DFT results

AuCu3-type YSn3 | GGA-PBEsol (remark: without LO-TO splitting) | highest Γ-point phonon frequency 152 cm-1
D022 VAl3 in I4/mmm, -0.8% uniaxial strain along [110] | GGA-PBE (remark: without LO-TO splitting) | highest Γ-point phonon frequency 393 cm-1